DFT results

## an O vacancy near the interface of monoclinic ZrO2(001) on amorphous SiO2, 0.6 Å into the amorphous SiO2 from interface 2, at a site bonded to 1 Si + 1 Zr
TASK results
remark: one site in one model; a metastable level in HSE06; the same calculation in HSE06 missed its lab check
transition level above valence band of monoclinic ZrO2 (+1/0): 2.81 eV